{"formula": "Hf5S5Se3Te2", "sg": "Cm", "case": "two-dimensional structure, thickness 1 layer", "xc": "rVV10", "theoretical E_g^dir [eV]": 0.220}
{"formula": "CaHSBr", "sg": "P6_3mc", "case": "(11-20) surface plane, 6.5 Å thick film", "xc": "HSE06", "theoretical E_g^dir [eV]": 4.862}